Simulation summary

- LiF(100), reaction Li* + CH3CN(g) → Li(CH3CN)* at a top Li atom (originally bonded to 5 F), 1.18 nm² cell: r²SCAN+rVV10 (remark: not checked against measurements) energy change on ligand uptake -0.34 eV
- InF$_{3}$(01$\bar{1}$2) surface, reaction InI2* + F* + SiI4(g) → InI3* + SiFI3(g) at a top In atom (originally bonded to 6 F), surface area of 1.17 nm² per cell: RPBE//r²SCAN+rVV10 (remark: not checked against measurements; a state may be metastable) energy change on ligand uptake 0.06 eV
- surface-fluorinated bixbyite Y$_{2}$O$_{3}$(111) (F coverage: 3.1 atoms/nm²), reaction YCl* + F* + HCl(g) → YCl2* + HF(g) at a top Y atom (originally bonded to 3 O and 3 F), surface area of 1.94 nm² per cell: rev-vdW-DF2//r²SCAN+rVV10 (remark: not checked against measurements; a state may be metastable) energy change on ligand uptake 0.10 eV
- HfF$_{4}$(100) surface, reaction Hf(HCOO)2* + F* + HCOOH(g) → Hf(HCOO)3* + HF(g) at a top Hf atom (originally bonded to 6 F), surface area of 1.52 nm² per cell: r²SCAN+rVV10 (remark: not checked against measurements) energy change on ligand uptake -0.52 eV
- five-coordinate site of α-AlF$_{3}$(01$\bar{1}$2), reaction Al* + THF(g) → Al(THF)* at a top Al atom (originally bonded to 5 F), surface area of 1.92 nm² per cell: ωB97M-V//r²SCAN+rVV10 (remark: not checked against measurements) energy change on ligand uptake -2.08 eV
- bare bixbyite In$_{2}$O$_{3}$(111) surface, reaction In(acac)2* + Hacac(g) → In(acac)3* + H* (on O) at a top In atom (originally bonded to 5 O), surface area of 1.78 nm² per cell: HSE06-D3(BJ)//r²SCAN+rVV10 (remark: not checked against measurements; a state may be metastable; crowded by its periodic images) energy change on ligand uptake -1.06 eV
- bare rutile TiO2(110), reaction Ti(OCH3)3* + CH3OH(g) → Ti(OCH3)4* + H* (on O) at a top Ti atom (originally bonded to 5 O), 1.15 nm² cell: r²SCAN+rVV10 (remark: not checked against measurements; a state may be metastable; sensitive to the slab's thickness) energy change on ligand uptake -0.82 eV
- amorphous HfF$_{4}$ (a-HfF$_{4}$), reaction HfCl* + F* + HCl(g) → HfCl2* + HF(g) at a top Hf atom (originally bonded to 6 F), surface area of 1.39 nm² per cell: rev-vdW-DF2//r²SCAN+rVV10 (remark: not checked against measurements; one site of one small amorphous model) energy change on ligand uptake 0.26 eV
- clean wurtzite ZnO(10$\bar{1}$0) surface, reaction ZnCl2(CO)* + CO(g) → ZnCl2(CO)2* at a top Zn atom (originally bonded to 3 O), surface area of 1.34 nm² per cell: RPBE//r²SCAN+rVV10 (remark: not checked against measurements; a state may be metastable) energy change on ligand uptake 0.14 eV
- FeCl$_{2}$(10$\bar{1}$4) surface, reaction Fe* + PMe3(g) → Fe(PMe3)* at a top Fe atom (originally bonded to 5 Cl), surface area of 1.50 nm² per cell: RPBE//r²SCAN+rVV10 (remark: not checked against measurements; its electronic state is in doubt) energy change on ligand uptake -0.56 eV
- β-Si3N4(0001) with 6.0 F and 6.0 NH per nm², reaction Si* + F* + SiI4(g) → SiI* + SiFI3(g) at a top Si atom (originally bonded to 3 N and 1 F), 1.50 nm² cell: RPBE//r²SCAN+rVV10 (remark: not checked against measurements) energy change on ligand uptake 0.50 eV
- clean monoclinic HfO$_{2}$($\bar{1}$11) surface, reaction Hf(CF3COO)2* + CF3COOH(g) → Hf(CF3COO)3* + H* (on O) at a top Hf atom (originally bonded to 6 O), surface area of 1.31 nm² per cell: RPBE//r²SCAN+rVV10 (remark: not checked against measurements; a state may be metastable) energy change on ligand uptake -0.60 eV